First-principles data

Crystal  Symmetry  System  Theory  Remark  Residual resistivity [μΩ cm]  Residual resistivity per defect concentration [μΩ cm per % of sites]
TaC  Fm-3m  randomly located carbon vacancy defects (V_C), 5.8 per 100 lattice sites, or 12% of the C sites, atoms at rest, averaged over directions  r2SCAN + Kubo-Greenwood on PBEsol geometries  not checked against measurements  80.7  14